Calculated properties

We ran PBEsol, harmonic on Rb2KAlF6 (Fm-3m) and found that its lowest zone-centre optic phonon wavenumber calculated with PBEsol (negative when imaginary) is -31 cm^-1, its highest Γ-point phonon frequency without LO-TO splitting (PBEsol) is 563 cm^-1, its lowest phonon frequency at cell-doubling q-points (PBEsol, negative if imaginary) is -22 cm^-1, its largest imaginary phonon frequency from PBEsol (shown as negative, 0 if none) is -31 cm^-1 and its maximum phonon frequency (PBEsol) is 629 cm^-1.
We ran r²SCAN on NaNb2S4 (P2/m) (wavelength: 633, thickness: 10) and found that its smallest eigenvalue of the plasma frequency tensor is 1.18 eV, its spectral reflectance at 633 nm is 49 %, its plasmonic quality factor −ε_1/ε_2 at 633 nm is 0.39, its CIE 1976 lightness (L*) is 66, its a* value is 9 and its colour coordinate b* is 31.
We ran GGA-PBEsol on NaAu (P63/mmc) and found that its net magnetization is 0.00 μB/atom.
When B₄CNb₂Ti (R3̄m, No. 166) is calculated with r²SCAN, the mass density is 6.34 g cm⁻³, the energy relative to competing phases is 9 meV atom⁻¹, the atomisation energy per atom is 7.11 eV per atom and the N(E_F) is 0.23 per eV per atom.
We ran r2SCAN+rVV10 on LiAs3O4Cl2 (P21) and found that its mass density is 3.75 g cm⁻³, its energy relative to competing phases is 38 meV atom⁻¹ and its atomisation energy per atom is 3.86 eV per atom.
When Ba₂O₆TeZn (R3̄m, No. 166) is calculated with r²SCAN, the electron band mass is 0.40 m_e.
We ran GGA-PBEsol on Ac3Os (P-3m1) and found that its formation enthalpy is 0.17 eV per atom.
We ran r²SCAN on CdH₆IrNa (F4̄3m, No. 216) and found that its mass density is 6.60 g cm⁻³, its energy relative to competing phases is -31 meV atom⁻¹ and its atomisation energy per atom is 2.85 eV per atom.
We ran HSE06 on CdK₂Na₂P₂ (R3̄m, No. 166) and found that its calculated direct band gap is 1.66 eV.
When Cs₃O₄P (I4̄2m, No. 121) is calculated with r2SCAN, of the electrons alone, at long wavelengths, the index of refraction is 1.633 and the optical birefringence is 0.002.
We ran r2SCAN+rVV10 on Pb₆Sn (R3̄m, No. 166) and found that its average volume per atom is 30.0 Å³ per atom.
When AgBr₂K (P4/mmm, No. 123) is calculated with r²SCAN (remark: without LO-TO splitting), the highest-frequency Γ mode without LO–TO splitting is 191 cm^-1.
When Ba₃F₆K (R3̄m, No. 166) is calculated with rev-vdW-DF2, the average volume per atom is 23.7 Å³ per atom.
When BaCaO₃Sr (P3m1, No. 156) is calculated with the Bethe-Salpeter equation (on r2SCAN's bands), the lowest singlet exciton binding energy from the Bethe–Salpeter equation is 0.529 eV, the first bright exciton energy above S_1 is 0.000 meV, the offset above S_1 of the lowest singlet exciton that is not optically dark is 0.000 meV and the exciton singlet–triplet splitting is 74.9 meV.
When Ca₂O₄Pt (Cmmm, No. 65) is calculated with r²SCAN, the net magnetization is 0.00 μB/atom.
When Cu₆I₆S₁₀W₅ (P1, No. 1) is calculated with r2SCAN+rVV10, the mass density is 6.52 g cm⁻³, the energy relative to competing phases is 30 meV atom⁻¹ and the atomisation energy per atom is 4.50 eV per atom.